ordered Ba0.5Sr0.5 in Pm-3m by r²SCAN -> transverse speed of sound in a polycrystal 1.299 km/s, elastic Debye temperature 109.6 K
In8P3NAs4 in R3m by PET-OMAD-S (machine-learned potential) -> transverse speed of sound in a polycrystal 2.235 km/s, elastic Debye temperature 253.2 K